First-principles data

At the DFT (r2SCAN) level, Ba4AgInO (space group No. 63) shows a net magnetization of 0.03 μB per atom. At the DFT (r2SCAN) level, Ba5Pt2O9(O2) (space group C2/c) shows a mean Bader charge on barium atoms of 1.60 e, a mean Bader charge on platinum atoms of 1.69 e and a mean Bader charge on oxygen atoms of -1.03 e. According to r²SCAN+SOC, Sr3GaSb3 (space group No. 64) has a valence-band spin-splitting energy of 0.00 meV, a valence-band linear Rashba/Dresselhaus spin-splitting coefficient of 0.00 eV Å, a spin splitting ΔCB of 0.00 meV and a spin-splitting coefficient αCB of 0.00 eV Å. According to DFT (r2SCAN), KEuP4O12 (space group No. 4) has a ∂Eg/∂p of 78.1 meV/GPa, a theoretical ∂Eg/∂(ln V) of -3.83 eV, a logarithmic volume derivative of the magnetic moment of 0.11 and a hydrostatic bulk modulus of 49.0 GPa.